| Formula | Symmetry | Theory | Computed smallest direct gap [eV] |
|---|---|---|---|
| MgHg₄SeTe₄ | Imm2 | HSE | 0.309 |